Simulation summary

When the (100) surface of Fr2AgAuCl6 (I4/mmm) (3.6 Å film) is calculated with r2SCAN+rVV10, the IP is 6.34 eV. We ran PBEsol on Sb_Bi in Bi1 Cu1 Pd6 (P4/mmm) (1 of 4 replaced) and found that its substitutional energy is -0.64 eV. We ran PBEsol on Mg2TiAu3 (P4/mmm) and found that its density of states within about 0.2 eV of the Fermi energy is 0.538 states/eV per atom, its spin polarization near the Fermi level is 20.20 % and its maximum site-projected spin moment is 0.584 μB. We ran PBEsol on a (11-20)-oriented I6 K1 Mn1 Sb1 surface (P312) (3.8 Å thin film) (remark: doubtful: a label or description may not fit the structure that was computed) and found that its theoretical bandgap energy is 1.27 eV. When V_Sn (q = 0) (8-fold site) in Ag1 Sn5 Sr2 (I4mm) (32 atoms per supercell) is calculated with HISS, the density of states within about 0.4 eV of the Fermi energy is 0.334 states/eV per atom. We ran r2SCAN on Cs_K in potassium tetraoxorhenate(VII) (KReO4) (C2/c) (1 of 4 replaced) and found that its substitutional energy is 0.22 eV. When Al3 As2 Ga1 P2 (Amm2) is calculated with HSE06, the theoretical bandgap energy is 1.90 eV. When a (100)-oriented Cd1 F4 Ni1 surface (Cmmm) (10.4 Å thin film) is calculated with r2SCAN, the conduction band minimum below the vacuum level is 5.77 eV. When the (10-10) surface of FrMnBr3 (P63/mmc) (6.6 Å film) is calculated with r2SCAN (remark: not the ground state), the surface energy per unit area is 0.11 J m⁻². When a neutral Te vacancy (site 3 of 4) in Cd5ZnS2Te4 (P3m1) (48-atom cell) is calculated with PBEsol, the theoretical max. energy gap near EF is 0.267 eV and the theoretical gap between the highest occupied and lowest unoccupied levels is 0.267 eV. When a (100) surface slab of H2 Pd1 Zr2 (about 8 Å thick, with bromine in place of the outermost hydrogen) is calculated with SOGGA, the vacuum work function is 3.69 eV. When V_Si (q = 0) in Ba1 Ni2 Si1 (P63/mmc) (32 atoms per supercell) is calculated with TM, the density of states within about 0.4 eV of the Fermi energy is 0.722 states/eV per atom. We ran r2SCAN+D3(BJ) on Pd2 Y3 (P4/mbm) and found that its formation enthalpy is -0.74 eV/atom. When the (010) surface of Rh5Sn (Cmmm) (17.4 Å film) is calculated with HSE06, the density of states within about 0.2 eV of the Fermi energy is 0.770 states/eV per atom. We ran HSE06 on the (110) surface of WPd5Cu4 (P4/mmm) (5.9 Å film) (remark: doubtful) and found that its density of states within about 0.2 eV of the Fermi energy is 0.259 states/eV per atom. When a (100)-oriented Al4 Co1 Ru3 surface (I4/mmm) (8.3 Å thin film) is calculated with r2SCAN, the mean nearest-neighbour distance is 2.518 Å, the separation of the film's two opposite outermost atomic planes is 6.284 Å and the shortest interatomic distance is 2.467 Å.